Computed values

NiIr2 (space group P-3m1) was studied in r2SCAN meta-GGA, where its elastic Debye temperature equals 433.8 K.
BaCa2Zn (space group P4/mmm) was studied in DFT (PBEsol), where its elastic Debye temperature equals 195.8 K.
Within DFT (PBEsol), Be2CuGaS4 (space group I-42m) is found to have an elastic Debye temperature of 487.0 K.
Ti4Mo3Ir (space group Pmmm) was studied in DFT (PBEsol), where its elastic Debye temperature equals 326.3 K.
LiMgIrSn (space group F-43m) was studied in DFT (PBEsol), where its elastic Debye temperature equals 313.0 K.
HfTi2Pt4P4 (space group I-42m) was studied in DFT (PBEsol), where its elastic Debye temperature equals 262.3 K.
Within DFT (PBEsol), ScInN2 (space group R3m) is found to have an elastic Debye temperature of 402.4 K.
Within N12, Rb3BrI2 (space group P-3m1) is found to have an elastic Debye temperature of 114.1 K.